Simulation summary

A sheet of CaSn2S5 (Pmmn) (1 layer) was studied in GW (G0W0@PBEsol), where its computed minimum direct band gap equals 3.181 eV.
The (10-10) face of intermetallic Nb2RuAl3 (P63/mmc) (4.5 Å thick) was studied in r2SCAN, where its density of states N(E) averaged over approximately EF ± 0.2 eV equals 0.498 states/eV per atom.
Within HSE06, the (010) face of rhodium boride Rh2B (Pnma) (3.8 Å thick) is found to have a density of states N(E) averaged over approximately EF ± 0.2 eV of 0.731 states/eV per atom.
the indium manganese titanium sulfide In2MnTi2S6 (C2/m) was studied in r2SCAN, where its formation enthalpy equals -1.12 eV per atom.